{"formula": "NaLiSc2Hf4S12", "sg": "Cm", "xc": "DFT (r2SCAN)", "density [g/cm^3]": 4.29, "decomposition energy ΔEd (compound minus competing phases) [meV/atom]": 11, "cohesion energy [eV/atom]": 5.47}